Within LAK on r²SCAN geometries, an O atom (bonded to 1 In and 2 Ga; 3.43 Å from the defect) at an O vacancy holding two H (charge +2; as one H on metal and a hydroxyl; the missing O was bonded to 2 Ga and 1 Zn; nearest metals Ga at 1.8 Å, Zn at 2.0 Å, Ga at 2.7 Å, Zn at 3.1 Å and Zn at 3.6 Å) in low-density amorphous InGaZnO4 (5.24 g/cm³) (remark: such values missed their lab check; a learned potential made the glass) is found to have an electric quadrupole coupling constant C_Q of the O-17 nucleus of 5.21 MHz.

An O atom (bonded to 2 In, 1 Ga and 1 Zn at 2.01 to 2.37 Å) in amorphous mixed oxide of indium, gallium and zinc in the atomic proportions 1:1:2 (defect-free quenched configuration #3) was studied in HSE06 on r²SCAN geometries (remark: such values missed their lab check; a learned potential made the glass), where its electric quadrupole coupling constant C_Q of the O-17 nucleus equals 4.02 MHz.

An O atom (bonded to 1 In, 1 Ga and 1 Zn; 2.88 Å from the defect) at an O vacancy holding one H (charge +1; as H on metal; the missing O was bonded to 1 In, 1 Ga and 2 Zn; nearest metals Ga at 1.7 Å, Zn at 2.1 Å, In at 2.5 Å, Zn at 2.8 Å and Zn at 3.5 Å) in amorphous mixed oxide of indium, gallium and zinc in the atomic proportions 4:2:3 was studied in LAK on r²SCAN geometries (remark: such values missed their lab check; a learned potential made the glass), where its electric quadrupole coupling constant C_Q of the O-17 nucleus equals 5.30 MHz.

Within HSE06 on r²SCAN geometries, an O atom (bonded to 4 Ga at 1.83 to 2.24 Å) in amorphous Ga2O3 (defect-free, quenched sample 3) (remark: such values missed their lab check; a learned potential made the glass) is found to have an electric quadrupole coupling constant C_Q of the O-17 nucleus of -4.31 MHz.